Simulation summary

Q: What does DFT (LDA) give for 1L MoSSe (Se-Mo-S, Se side down) on 1L WSe₂ in the AbA BcB configuration (stacking written from the bottom layer up, anion sites capitalized, lattice mismatch fully accommodated by strain) (remark: not checked against measurements)?
A: The theoretical VBM–CBM gap is 1.26 eV.

Q: What does HSE06 on r²SCAN+rVV10 geometries give for rock salt ZnO with Mg on 25% of the cation sites (stress-free, one quasi-random Zn36Mg12O48 cell) (remark: this method missed its lab check)?
A: The theoretical VBM–CBM gap (counting any defect levels) is 3.37 eV.

Q: What does HSE06 on r²SCAN+rVV10 geometries give for rutile-type TiO₂ with 2 substitutional Al on the Ti sublattice and 1 vacancy on the O sublattice per 16-formula-unit cell (lowest arrangement found, (101) film strained 50% of the way to the lattice of IrO2, space group Cm) (remark: not checked against measurements; the rutile cell can't hold a distortion that may lower it; functionals give different space groups; for one orientation of the dopants)?
A: The theoretical VBM–CBM gap is 3.52 eV.

Task: estimate the DFT (LDA) result for polar orthorhombic (Pca21) Hf0.5Zr0.5O2 ((101) film at -1% biaxial strain, one quasi-random Hf16Zr16O64 cell) (remark: not checked against measurements).
Answer: theoretical VBM–CBM gap 4.07 eV

Q: What does r²SCAN+rVV10 give for P21/c HfO₂ (coherent with the (101) plane of the polar phase at +3% biaxial strain, in its own most stable orientation) (remark: not checked against measurements)?
A: The theoretical VBM–CBM gap is 4.95 eV.

Q: What does DFT (LDA) give for Ce-doped m-Hf₀.₅Zr₀.₅O₂ (P21/c), 6.25 cat% Ce (on a (001) polar-phase template at +2% epitaxial strain, in its own energetically favored orientation, one Hf₁₅Zr₁₅Ce₂O₆₄ quasirandom configuration) (remark: not checked against measurements)?
A: The theoretical VBM–CBM gap (counting any defect levels) is 2.23 eV.

Q: What does DFT-HSE06 give for wz-GaN:Zn,W with 12.5% Zn and 4.17% W as percentages of all cation sites (fully relaxed, single Ga₄₀Zn₆W₂N₄₈ SQS) (remark: this method missed its lab check)?
A: The theoretical VBM–CBM gap (counting any defect levels) is 2.20 eV.

Q: What does HSE06 on r²SCAN+rVV10 geometries give for layered hexagonal (held flat) AlN with B on 8.33% of the cation sites, with the dopants filling whole columns along c (stress-free, Al44B4N48 cell) (remark: this method missed its lab check)?
A: The theoretical VBM–CBM gap (counting any defect levels) is 4.10 eV.

Q: What does HSE06 on r²SCAN+rVV10 geometries give for the polar Pca2₁ phase of Hf₀.₅Zr₀.₅O₂ with 12.5 cat.% In and 12.5 cat.% Ta (zero stress, single Hf₁₂Zr₁₂In₄Ta₄O₆₄ SQS, lowest-energy unconstrained switching path found, 32 f.u. reversed)?
A: The theoretical VBM–CBM gap (at the transition state) is 5.33 eV.

Task: estimate the DFT (LDA) result for polar Pca2₁ Hf₀.₅Zr₀.₅O₂ containing In on 18.8% of cation sites together with compensating O-site vacancies on 4.69% of O sites (fully relaxed, single Hf₁₃Zr₁₃In₆O₆₁ SQS) (remark: not checked against measurements; the polar phase is strongly distorted; a more distorted form of the stress-free polar phase is lower).
Answer: theoretical VBM–CBM gap (counting any defect levels) 3.16 eV

Task: estimate the HSE06 on r²SCAN+rVV10 geometries result for Y- and F-doped o-HfO₂ (Pca2₁), Y on 6.25% of cation sites and F on 3.12% of anion sites (zero pressure, single Hf₃₀Y₂O₆₂F₂ SQS realization, uniform (no nucleation or domain walls) switching via Pbcm with through-plane O displacement past the cations).
Answer: theoretical VBM–CBM gap (at the transition state) 5.87 eV

Q: What does r²SCAN+rVV10 give for a 4-monolayer-thick WS₂ film stacked as AbA BaB AbA BaB (stacking order: bottom → top, anions: uppercase) (remark: not checked against measurements)?
A: The theoretical VBM–CBM gap is 1.28 eV.

Q: What does optB86b-vdW give for a 4-layer stack of InSe in AbbA CaaC AbbA BaaB stacking (sites lettered from the bottom, anions in capitals) (remark: not checked against measurements)?
A: The theoretical VBM–CBM gap is 0.68 eV.

Q: What does DFT-HSE06 give for wurtzite AlN with B on 20.8% of the cation sites (stress-free, one quasi-random Al38B10N48 cell) (remark: this method missed its lab check)?
A: The theoretical VBM–CBM gap (counting any defect levels) is 5.77 eV.

Task: estimate the DFT-HSE06 result for wurtzite ZnO doped with 41.7% Ca on the cation sites (fully relaxed, single Zn₂₈Ca₂₀O₄₈ SQS) (remark: this method missed its lab check).
Answer: theoretical VBM–CBM gap (counting any defect levels) 3.42 eV

Task: estimate the DFT-PBEsol result for silicon-doped HfO₂, orthorhombic, space group Pbcn (No. 60), 6.25% cation-site doping (on a (111) polar-phase template at +2% epitaxial strain, in its own energetically favored orientation, one Hf₃₀Si₂O₆₄ quasirandom configuration) (remark: not checked against measurements).
Answer: theoretical VBM–CBM gap (counting any defect levels) 4.63 eV